- gas-phase abstraction pathway from MoF5 + CH3 to MoF4 + CH3F: transition-state theory with Eckart tunneling on PBE0-D3(BJ)//ωB97X-D3(BJ) (remark: not checked against measurements) log10 of the rate constant in cm³ molecule⁻¹ s⁻¹ (100 °C, high-pressure limit) -15.4, log10 of the rate constant in cm³ molecule⁻¹ s⁻¹ (200 °C, high-pressure limit) -14.8, log10 of the rate constant in cm³ molecule⁻¹ s⁻¹ (300 °C, high-pressure limit) -14.4, log10 of the rate constant in cm³ molecule⁻¹ s⁻¹ (400 °C, high-pressure limit) -14.0